Computed values

* AlClI2 adspecies on the Al termination of Al3Ta(110): detailed balance with unit sticking on RPBE//rev-vdW-DF2 (remark: the same calculation in rev-vdW-DF2 missed its lab check on binding energies) desorption rate constant at 200 °C, log10(k/s⁻¹) 1.8, desorption rate constant at 300 °C, log10(k/s⁻¹) 4.5, desorption rate constant at 400 °C, log10(k/s⁻¹) 6.4
* Zr3Hg [Pm-3n], r2SCAN structure: LAK areal ballistic conductance for transport normal to the (001) plane 0.436 ×10¹⁵ S/m², areal ballistic conductance for transport normal to the (110) plane 0.447 ×10¹⁵ S/m², areal ballistic conductance for transport normal to the (111) plane 0.446 ×10¹⁵ S/m²
* LiCu2Sn [P63/mmc], r2SCAN structure: PBEsol + Boltzmann transport with a constant mean free path (remark: the same calculation in r2SCAN missed its lab check) 295 K ordinary Hall coeff. (low field, B along a, − for electrons, + for holes) 2.18 ×10⁻¹⁰ m³/C, ordinary part of the weak-field Hall coefficient at 295 K for H//c (RH < 0 if electron-like) 3.02 ×10⁻¹⁰ m³/C, ordinary Hall effect (OHE) coefficient averaged over orientations at 295 K (weak field, negative for electrons) 2.46 ×10⁻¹⁰ m³/C
* GaN (P63mc) with Mg on 2.08% of the Ga sites (9.2×10²⁰ cm⁻³), periodic array of neutral dopants, at the undoped r2SCAN lattice, no spin-orbit coupling: LAK on r2SCAN geometries (remark: not checked against measurements) band velocity at EF normalised to the undoped value after correction for band folding by the dopant array 0.93, unfolded spectral weight at the Fermi wave vector kF 91 %, Mg character of the band at the Fermi surface 0.5 %, projected weight of the undoped band on the atom to be replaced, at the Fermi surface 0.5 %
* wurtzite-type BeO with magnesium substituted on 8.33% of the cation sites, zero pressure, one Be44Mg4O48 SQS, single-domain state: DFT-r2SCAN (remark: not checked against measurements) piezoelectric constant e33 0.67 C/m², piezoelectric constant e31 -0.28 C/m², piezoelectric constant e15 -0.08 C/m², piezoelectric modulus e31,f of a laterally clamped film -0.45 C/m²
* hexagonal YMgZn [P-62m], r2SCAN-relaxed structure: r2SCAN+SOC + Boltzmann transport with a constant relaxation time (remark: the same calculation in r2SCAN missed its lab check on Hall coefficients for a constant mean free path; so anisotropic that a polycrystal's value can lie far from the mean) 295 K ordinary Hall coeff. (low field, B along a, − for electrons, + for holes) 1.84 ×10⁻¹⁰ m³/C, ordinary part of the weak-field Hall coefficient at 295 K for H//c (RH < 0 if electron-like) 16.6 ×10⁻¹⁰ m³/C, ordinary Hall effect (OHE) coefficient averaged over orientations at 295 K (weak field, negative for electrons) 6.77 ×10⁻¹⁰ m³/C
* V_O near the interface of orthorhombic Hf0.5Zr0.5O2 with its (100) face on amorphous SiO2, 1.8 Å into the orthorhombic Hf0.5Zr0.5O2 from interface 2, total charge +1, reaction: H in the O vacancy → the vacancy + H on a nearby anion: HISS (remark: one path at one site in one model; an end point may not be fully relaxed; may include a change elsewhere in the stack; the path dips below its start; not checked against measurements) activation energy of the forward reaction 2.22 eV, reaction energy ΔEr (EFS − EIS) 1.11 eV
* As-doped 4H-SiC (P6₃mc, 1.0×10²¹ cm⁻³, 2.08% of Si sites substituted), ordered neutral k-site dopants, 4 C neighbors, undoped-host lattice (r2SCAN), site sym. 3m, w/o SOC: HSE06 on r2SCAN geometries (remark: this method missed its lab check; another form is close in energy, and other methods may prefer it) theoretical doping-induced change in the separation of the host-like conduction and valence band edges -0.040 eV
* gas-phase dissociation PdCp(NH2)⁺ → Pd(NH2)⁺ + Cp: ωB97M-V//ωB97X-D3(BJ) (remark: not checked against measurements) reaction energy for dissociation at 0 K 2.71 eV
* amorphous SiO2 surface with an OH density of 4.1 nm⁻², (cyclopentadienyl)tris(dimethylamido)hafnium adsorbed on a full inhibitor layer of butanoic acid (bound by nPrCOOH + OH* → C4H7O2* + H2O; 3.4 per nm²), supercell area of 1.45 nm²: rev-vdW-DF2//r2SCAN+rVV10 (remark: not checked against measurements; one patch of a glass that a learned potential made; the slab has a lower form) molecular E_ads, negative for exothermic adsorption -0.79 eV
* decomposition TiF2* → TiF* + F* over Al-terminated γ-TiAl(110): rev-vdW-DF2 (remark: this method puts whole depositions too far uphill) ΔEr (each adsorbed species calculated separately) 0.84 eV
* Si(001)-(2×1):H surface, apart from the reacting sites, reaction SiHCl3(g) → SiHCl2* + Cl* (dissociative adsorption) at the two atoms of one dimer (bare Si and bare Si), surface supercell of 2.36 nm²: transition-state theory on HSE06-D3(BJ)//r2SCAN+rVV10 (remark: r2SCAN+rVV10 missed its lab check on barriers) log10 k (s⁻¹) for barrier crossing from the adsorbed state, 800 °C 11.2, log10 k (s⁻¹) for barrier crossing from the adsorbed state, 1000 °C 11.3
* an isolated pair of neutral Ar and K atoms, lowest electronic state found: scalar-relativistic r2SCAN highest occupied one-electron energy level at an internuclear separation of 1.6 Å -2.45 eV, highest occupied one-electron energy level at an internuclear separation of 1.8 Å -2.39 eV, highest occupied one-electron energy level at an internuclear separation of 2 Å -2.37 eV, highest occupied one-electron energy level at an internuclear separation of 2.2 Å -2.36 eV, highest occupied one-electron energy level at an internuclear separation of 2.4 Å -2.36 eV, highest occupied one-electron energy level at an internuclear separation of 2.6 Å -2.37 eV
* MgO [Fm-3m], C on O's site, charge -2, atom: Mg with 1 C at 2.05 Å and 5 O at 2.16 to 2.19 Å, 2.1 Å from the defect: PBEsol ΔSCF on r2SCAN geometries (remark: such values missed their lab check, which had only other elements; the frozen core may make Mg's shifts 10 to 20% too large) Mg 2p binding energy shift with respect to the pristine bulk -1.97 eV
* F⁻-mediated splitting of GeH3-SiH3 (SiGe model cluster) at its Ge–Si bond under aqueous conditions, adduct-free direct pathway, 1 M etchant, 3 added explicit waters: ωB97M-V/SMD//B3LYP-D4 (remark: this method missed its lab check; ωB97M-V's barriers for Ge and SiGe are far above those from measured etch rates) Gibbs free energy of activation ΔG‡ at 25 °C for the greatest climb from the reactants or any previously reached minimum 162.4 kJ mol⁻¹, lg(k/s⁻¹) per bond from Eyring theory at 25 °C and c(etchant) = 1 mol/L -15.7, log10 of the bimolecular Eyring rate constant per bond (L mol⁻¹ s⁻¹, 25 °C, dilute limit) -15.7
* molybdenum atom replacing platinum in a free-standing 1T-PtSe2 monolayer: r2SCAN+rVV10 (remark: not checked against measurements) formation energy when neutral (from bcc Mo and fcc Pt) 0.62 eV
* BuSH adsorbed on Ir(111), with a quarter layer of O in fcc hollows (2×2), adsorbed as the whole molecule, 0.98 per square nanometre: r2SCAN+rVV10 shortest bond from adsorbate S to surface Ir 2.33 Å, minimum H-bond length, adsorbate S-H···O (H···acceptor distance) 2.22 Å, largest S-C bond length change upon adsorption 0.016 Å, largest S-H bond length change upon adsorption 0.011 Å
* gas-phase reaction SeH → Se + H: a collision-limit estimate on CCSD(T)//PBE0-D3(BJ) (remark: not checked against measurements) log10 of an upper bound on the high-pressure rate constant in s⁻¹ at 200 °C -19.2, log10 of an upper bound on the high-pressure rate constant in s⁻¹ at 300 °C -13.2, log10 of an upper bound on the high-pressure rate constant in s⁻¹ at 400 °C -8.9
* surface reaction Co(CO)(NO)_ads → Co(CO)_ads + NO_ads on CoSi2(111), Si termination: harmonic transition-state theory on rev-vdW-DF2 (remark: this method missed its lab check on barriers; the saddle has no imaginary mode on a rigid slab) lg(k_fwd/s⁻¹) at 200 °C 8.0, lg(k_fwd/s⁻¹) at 300 °C 8.9, lg(k_fwd/s⁻¹) at 400 °C 9.6, log10 of the reverse rate coefficient in s⁻¹ per surface site at 300 °C, for unit coverages of the reacting species 7.7
* reaction Al(N(CH3)2)(CH3)2* → Al(CH3)2* + N(CH3)2* on Mo(110): rev-vdW-DF2 aluminum-nitrogen distance in the activated complex (bond being broken) 2.37 Å, absolute value of the transition-state imaginary frequency, frozen slab 177 cm⁻¹, Q_ads^TS (Bader, net) -0.35 e, ΔZPE‡ (forward) -0.01 eV
* gaseous GeOF, name: fluorooxogermanium: binary-encounter-Bethe (BEB) theory on Hartree-Fock orbitals with an ωB97M-V threshold (remark: not checked against measurements; its ionization threshold is unsure) peak position of the electron-impact ionization cross section 92 eV
* an extra In atom in hydrogenated amorphous silicon carbonitride (SiCN:H) with 39% H, charge +1, mean over cells: PBEsol on r2SCAN geometries (remark: not checked against measurements; the glass is a bond-switching model) activation barrier for moving 10 Å from the ground-state site 1.04 eV
* gaseous Ru(C2H4)(CO)⁻, doublet, anion of: carbonyl(ethylene)ruthenium: ωB97X-D3(BJ) zero-point vibrational energy (ZPVE) 1.618 eV
* thermal ALD of Ni2Si on Ni-terminated δ-Ni2Si(100) (axes b < a < c) from NiCp2, then SiH4, doses: 10 Pa for 2 s then 100 Pa for 10 s, with 5 s purges: a mean-field microkinetic model on optB88-vdW//rev-vdW-DF2 (worse than guessing on published processes) (remark: this model missed its lab check; the model has no sink for the precursor's carbon, so any that stays limits growth; saturation is unsure, as dense layers rebuild the surface; no growth of Ni2Si, with solid SiC favoured; that may be false, as this functional puts deposition too far uphill) net Ni deposition per ALD cycle at 100 °C 0.00 atoms/nm², net Si deposition per ALD cycle at 100 °C 0.00 atoms/nm², net Ni deposition per ALD cycle at 200 °C 0.00 atoms/nm², net Si deposition per ALD cycle at 200 °C 0.00 atoms/nm²
* YAG (YAG), P substitutional on Al (PAl), substitutional on Wyckoff letter d (multiplicity 24), surrounded by 4 oxygen atoms averaging 1.77 Å away: DFT-HSE06 (remark: a further charge may be stable) most positive stable charge 2 e, minimum stable charge state 0.00 e
* Rh(CH2CHCH2)3(ads) on RhAl(110) with Al/Rh termination: rev-vdW-DF2 shortest C–Rh bond length between adsorbate and surface 2.31 Å, max. Rh-C bond length (adsorbate) 2.52 Å, r_max(C–C), adsorbate-internal bonds 1.46 Å
* perovskite CaTiO3:Ga,Nb (1 Ga_Ti + 1 Nb_Ti per 8 f.u.), minimum-energy configuration among those sampled, fully optimized, P1 symmetry, a ≤ b ≤ c in pseudocubic notation: DFT (LDA) (remark: the same calculation in PBEsol on the r2SCAN+rVV10 structure missed its lab check) aa component of the electronic dielectric tensor 5.89, b-axis optical permittivity 5.93, high-frequency dielectric constant along c 5.89
* surface reaction CH3C(C)CHC(C)CH3_ads → CH3C(C)CHCCH3_ads + C_ads over Ru(0001): RPBE//rev-vdW-DF2 (remark: not checked against measurements) ΔEr (each adsorbed species calculated separately) 0.61 eV
* bare TiN(100), reaction MoO2Cl2 → MoO2Cl* + Cl* at a full inhibitor layer of butyltrihydroxysilane (bound by Si(nBu)(OH)3 → SiC4H11O3* + ½ H2; 5.6 per nm²), 1.78 nm² cell: optB88-vdW//r2SCAN+rVV10 (remark: not checked against measurements; from a constrained structure, not a true saddle; its electronic state is in doubt) ETS relative to the separated reactants 5.25 eV, activation barrier from the adsorbed state 5.70 eV, TS energy on the inhibited surface relative to that on the uninhibited surface, each at its best site 8.73 eV
* β-silicon nitride, C–B complex (CN–BSi), charge +1, spin 1/2, on the N site with 3 Si at a mean 1.73 Å, about C1 symmetry, nucleus: Si with 4 N at 1.70 to 1.90 Å, 2.71 Å from the atom with the most spin: DFT-HSE06 (remark: the isotropic part lacks core polarization) ²⁹Si principal hyperfine coupling constant (smallest in magnitude) -9.80 MHz, median-magnitude eigenvalue of A(²⁹Si) -10.5 MHz, largest-magnitude principal component of A(²⁹Si) -12.2 MHz
* gaseous MoCl3(OMe)⁺, doublet, cation of: trichloro(methoxo)molybdenum: ωB97X-D3(BJ) maximum Cl-Mo-O angle 118 deg
* freestanding anatase (I41/amd) TiO2 (112) slab with 6 cation layers, NH groups replacing surface oxygen one for one, 1 per 29 Å² on each face: one-shot HSE06 on r2SCAN+rVV10 orbitals and geometries (remark: not checked against measurements; sensitive to the arrangement of H; one-shot gaps come out too wide in this compound; the k-mesh can miss a band edge) depth of the conduction band minimum below the vacuum level, averaged over both faces 3.65 eV, theoretical VBM–CBM gap (counting any surface states) 3.5 eV